First-principles data

Task: estimate the B2GP-PLYP-D3(BJ)//ωB97X-D3(BJ) result for gaseous CoCp(vtms)⁺ (quartet, cation of: (cyclopentadienyl)(vinyltrimethylsilane)cobalt) (remark: a ground state's spin is unsure).
Answer: electronic energy of the doublet relative to the quartet -0.04 eV